Calculated properties

Within HSE06 hybrid DFT, Mg$_4$Pt$_2$PdAu (R$\bar{3}$m) is found to have a density of states within about 0.2 eV of the Fermi level of 0.309 states/eV per atom.

Within r2SCAN meta-GGA, a (001)-oriented FeZn$_2$ surface (I4$_1$/amd) (21.8 Å film) is found to have a density of states within about 0.2 eV of the Fermi level of 0.422 states/eV per atom, a spin polarisation near the Fermi level of -28.15 % and a largest spin moment on one atom of 2.938 μB.

Within DFT (PBEsol), the (100) surface of La4Ag3Sn (I4/mmm) (10.8 Å film) is found to have a density of states within about 0.2 eV of the Fermi level of 1.165 states/eV per atom.

The (100) surface of BaFeSi3 (I4mm) (8.5 Å film) was studied in r2SCAN meta-GGA, where its density of states within about 0.2 eV of the Fermi level equals 0.523 states/eV per atom, its spin polarisation near the Fermi level equals -28.87 % and its largest spin moment on one atom equals 2.606 μB.

Within r2SCAN meta-GGA, V$_2$Ru$_2$Ga (Cmcm) is found to have a density of states within about 0.2 eV of the Fermi level of 0.440 states/eV per atom.

Within DFT-LDA, a two-dimensional (2D) nanosheet of HfSnS$_2$Te$_2$ (P2/m) (2 layers) is found to have a density of states within about 0.2 eV of the Fermi level of 0.155 states/eV per atom.

The (010) surface of Y7Pt2Se2 (Imm2) (15.1 Å film) was studied in HSE06 hybrid DFT, where its density of states within about 0.2 eV of the Fermi level equals 0.705 states/eV per atom.

The (10-10) surface of Y2ZrZn3 (P-3m1) (8.4 Å film) was studied in r2SCAN+SOC, where its density of states within about 0.2 eV of the Fermi level equals 1.008 states/eV per atom.